r²SCAN run on LaNiPdSn2 (space group P4/nmm, tetragonal) finished: resistivity times mean free path along worst axis = 18.7 ×10⁻¹⁶ Ω m²
r²SCAN run on Na2TlInS4 (space group P2/m) finished: mean Bader charge (Na) = 0.86 e, mean Bader charge (Tl) = 1.07 e, mean Bader charge (In) = 1.46 e, mean Bader charge (S) = -1.06 e